Q: What does r2SCAN give for Hf3Mo2C3N2 in I4/mmm?
A: The N(E) within ~0.2 eV of E_F is 0.411 states/eV per atom.

Q: What does r2SCAN give for zinc peroxide (ZnO2) in Fm-3m?
A: The N(E) within ~0.2 eV of E_F is 1.191 states/eV per atom, the ⟨v_F⟩ is 2.969 10⁵ m/s and the total-energy difference E − E_Pa-3 is 668.0 meV per atom.

Task: estimate the BLYP result for Ti2TaMoCu2 in P4mm.
Answer: N(E) within ~0.2 eV of E_F 0.817 states/eV per atom

Q: What does PBEsol give for Sc4AuAg2Al in R-3m (in the Sc4AuAg2In lattice)?
A: The N(E) within ~0.2 eV of E_F is 0.859 states/eV per atom, the modulus of rigidity (Hill average) is 32.71 GPa, the VRH Young's modulus is 86.74 GPa, the elastic stiffness constant C11 is 137.4 GPa, the elastic stiffness constant C12 is 63.27 GPa and the elastic stiffness constant C13 is 47.16 GPa.

Task: estimate the r²SCAN+rVV10 result for Ti3SSe5 in Cm.
Answer: N(E) within ~0.2 eV of E_F 0.209 states/eV per atom

Q: What does r2SCAN give for Ti2Co3Rh3 in R-3m?
A: The N(E) within ~0.2 eV of E_F is 0.983 states/eV per atom.

Task: estimate the vdW-DF-cx result for MgY3Ga2 in P4/mmm.
Answer: N(E) within ~0.2 eV of E_F 0.633 states/eV per atom

Q: What does r2SCAN give for Hf7AlN2 in Fm-3m (in the Ti7AlN2 lattice)?
A: The N(E) within ~0.2 eV of E_F is 0.646 states/eV per atom, the modulus of rigidity (Hill average) is 135.5 GPa, the VRH Young's modulus is 359.2 GPa, the elastic stiffness constant C11 is 568.9 GPa, the elastic stiffness constant C12 is 230.8 GPa and the elastic stiffness constant C44 is 116.8 GPa.

Task: estimate the HSE06 result for BaAuSn in P-6m2.
Answer: N(E) within ~0.2 eV of E_F 0.371 states/eV per atom and ⟨v_F⟩ 6.122 10⁵ m/s

Task: estimate the TPSS result for PdZn7 in Fm-3m.
Answer: N(E) within ~0.2 eV of E_F 0.244 states/eV per atom

Task: estimate the LDA result for PuOs2Ge2 in I4/mmm.
Answer: N(E) within ~0.2 eV of E_F 2.139 states/eV per atom, DOS spin polarization near E_F 75.09 % and largest atomic spin magnetic moment 4.849 μB

Q: What does rVV10 give for Hf2SnTe6 in C2/m (in the Hf2VTe6 lattice)?
A: The N(E) within ~0.2 eV of E_F is 0.403 states/eV per atom, the modulus of rigidity (Hill average) is 15.05 GPa, the VRH Young's modulus is 39.84 GPa and the polycrystalline Poisson's ratio ν (Hill average) is 0.324.

Q: What does PBEsol give for ZnV2Se4 in C2/m ((001) in-plane biaxial strain of +0.5%)?
A: The N(E) within ~0.2 eV of E_F is 0.503 states/eV per atom, the strain energy per atom is 0.290 meV per atom and the direction-averaged in-plane stress σ_ip (positive for tension) is 0.706 GPa.

Task: estimate the r2SCAN result for HfFeBC in P4/nmm ((001) in-plane biaxial strain of +1.5%) (remark: not the ground state).
Answer: N(E) within ~0.2 eV of E_F 0.383 states/eV per atom, DOS spin polarization near E_F -17.85 % and largest atomic spin magnetic moment 1.898 μB

Task: estimate the r2SCAN result for Hf2Ti2NbN5 in R-3m (-1.2% biaxial strain in the (0001) plane).
Answer: N(E) within ~0.2 eV of E_F 0.341 states/eV per atom, strain energy per atom 4.945 meV per atom and direction-averaged in-plane stress σ_ip (positive for tension) -6.215 GPa

Task: estimate the r²SCAN+rVV10 result for HfPt2Se5Te in P3m1 ((0001) in-plane biaxial strain of +0.75%) (remark: doubtful: the average over energy may be far from the value at the Fermi level itself, and can even change the other way).
Answer: N(E) within ~0.2 eV of E_F 0.103 states/eV per atom

Q: What does r2SCAN give for Pd4In in Imma?
A: The N(E) within ~0.2 eV of E_F is 0.651 states/eV per atom.

Task: estimate the PBEsol result for D019 WCo3 in P63/mmc (-0.8% biaxial strain in the (10-10) plane).
Answer: N(E) within ~0.2 eV of E_F 0.782 states/eV per atom, DOS spin polarization near E_F -1.37 %, largest atomic spin magnetic moment 0.288 μB, strain energy per atom 2.867 meV per atom and direction-averaged in-plane stress σ_ip (positive for tension) -4.898 GPa

Task: estimate the PBEsol result for K2VCl5Br in I4mm (on the lattice of Tl2VCl5Br).
Answer: N(E) within ~0.2 eV of E_F 0.681 states/eV per atom, DOS spin polarization near E_F 100 % and largest atomic spin magnetic moment 1.000 μB

Q: What does r2SCAN give for TcPt3O6 in Cmmm ((010) in-plane biaxial strain of -3%)?
A: The N(E) within ~0.2 eV of E_F is 0.433 states/eV per atom, the strain energy per atom is 24.37 meV per atom and the direction-averaged in-plane stress σ_ip (positive for tension) is -11.01 GPa.

Q: What does PBEsol give for KTlZn2Bi2 in P-3m1?
A: The N(E) within ~0.2 eV of E_F is 0.082 states/eV per atom.

Task: estimate the HSE06 result for Ca8Pt in Fm-3m (in the Ca8Co lattice) (remark: doubtful).
Answer: N(E) within ~0.2 eV of E_F 0.681 states/eV per atom

Task: estimate the MGGAC result for Zr3Ir2Cu in Cmmm (uniaxial strain ∥ [001]: -1.5%).
Answer: N(E) within ~0.2 eV of E_F 0.586 states/eV per atom

Task: estimate the vdW-DF-C09 result for trigonal barium disilicide.
Answer: N(E) within ~0.2 eV of E_F 0.330 states/eV per atom and ⟨v_F⟩ 5.851 10⁵ m/s

Task: estimate the rev-vdW-DF2 result for Pd6BBi2 in Fm-3m.
Answer: N(E) within ~0.2 eV of E_F 0.522 states/eV per atom

Q: What does HISS+SOC give for ZrNiSi3 in Cmmm (at 12 GPa)?
A: The N(E) within ~0.2 eV of E_F is 0.154 states/eV per atom.

Q: What does PBEsol give for KSc2Br6 in P-31m?
A: The N(E) within ~0.2 eV of E_F is 1.006 states/eV per atom.

Task: estimate the r2SCAN result for TiW2TaC4 in C2/m.
Answer: N(E) within ~0.2 eV of E_F 0.249 states/eV per atom

Q: What does r2SCAN give for CrB-type tantalum monoboride ((001) in-plane biaxial strain of -0.5%)?
A: The N(E) within ~0.2 eV of E_F is 0.194 states/eV per atom, the ⟨v_F⟩ is 6.936 10⁵ m/s, the strain energy per atom is 1.170 meV per atom and the direction-averaged in-plane stress σ_ip (positive for tension) is -3.223 GPa.

Task: estimate the r2SCAN result for Ta5W2 in C2/m ((001) in-plane biaxial strain of -1.5%).
Answer: N(E) within ~0.2 eV of E_F 0.866 states/eV per atom, strain energy per atom 9.338 meV per atom and direction-averaged in-plane stress σ_ip (positive for tension) -5.790 GPa

Task: estimate the PBEsol result for Y3GaSe2 in Immm.
Answer: N(E) within ~0.2 eV of E_F 0.229 states/eV per atom

Task: estimate the r2SCAN result for ordered Sr0.5Ca0.5N2 in C2 (at 6 GPa).
Answer: N(E) within ~0.2 eV of E_F 0.403 states/eV per atom